Calculated properties

Ta3In in P4/mmm | r²SCAN+rVV10 | bulk modulus: 176 GPa
Er2CuGa3 in P3m1 | r²SCAN | bulk modulus: 88 GPa
Y7FeAl24O48 in C2, no. 5 | r²SCAN | bulk modulus: 167 GPa
SO2F2 in P41212, no. 92 | r²SCAN+rVV10 | bulk modulus: 11 GPa
NbMo2Re in Immm | r²SCAN | bulk modulus: 273 GPa
SrLaNiRuO6 in Cm | r²SCAN | bulk modulus: 165 GPa
Ni5Ir4 in I4/mmm, no. 139 | r²SCAN | bulk modulus: 262 GPa
Li4TaNb3O12 in R3, no. 146 | r²SCAN+rVV10 | bulk modulus: 126 GPa
Ti2AlSi3 in Amm2, no. 38 | r²SCAN+rVV10 | bulk modulus: 135 GPa
ScSbO4 in Cmmm, no. 65 | r²SCAN+rVV10 | bulk modulus: 198 GPa
InGaO2 in R-3m | r²SCAN+rVV10 | bulk modulus: 161 GPa
LaI3 in Cmcm, no. 63 | r²SCAN+rVV10 | bulk modulus: 20 GPa
La2Sn5 in Cmmm, no. 65 | r²SCAN | bulk modulus: 55 GPa
Co10SnB3 in Fm-3m, no. 225 | r²SCAN | bulk modulus: 224 GPa
Cu2B2SeS3 in C2, no. 5 | r²SCAN | bulk modulus: 116 GPa
Zr3SiC2 in P63/mmc, no. 194 | r²SCAN | bulk modulus: 176 GPa
NiRh3Al4 in P4/mmm, no. 123 | r²SCAN | bulk modulus: 205 GPa
Fe2(C2O4)(HPO4)2·2H2O in P-1, no. 2 | r²SCAN+rVV10 | bulk modulus: 42 GPa
Ca3YTe4 in Cmmm, no. 65 | r²SCAN+rVV10 | bulk modulus: 48 GPa
Er2Cu3In5 in Cmc21, no. 36 | r²SCAN | bulk modulus: 82 GPa
Dy4HgSe2 in Cmcm | r²SCAN+rVV10 | bulk modulus: 76 GPa
LuRu3B2 in P6/mmm, no. 191 | r²SCAN | bulk modulus: 244 GPa
HfGe2O6 in P42/mnm, no. 136 | r²SCAN+rVV10 | bulk modulus: 245 GPa
Y3PtAg2 in P-3m1, no. 164 | r²SCAN | bulk modulus: 87 GPa
C15 HfNi2 | r²SCAN | bulk modulus: 195 GPa
half-Heusler CePdBi | r²SCAN+rVV10 | bulk modulus: 81 GPa
YAuO2 in R-3m | r²SCAN | bulk modulus: 125 GPa
CaRh2O4 in Pnma | r²SCAN | bulk modulus: 203 GPa
MgCdZn2Se4 in I-4, no. 82 | r²SCAN+rVV10 | bulk modulus: 59 GPa
Ba2CuZn in P63/mmc, no. 194 | r²SCAN | bulk modulus: 15 GPa
Cr2TiSe4 in C2/m, no. 12 | r²SCAN | bulk modulus: 73 GPa
FeNi8 in I4/mmm | r²SCAN | bulk modulus: 219 GPa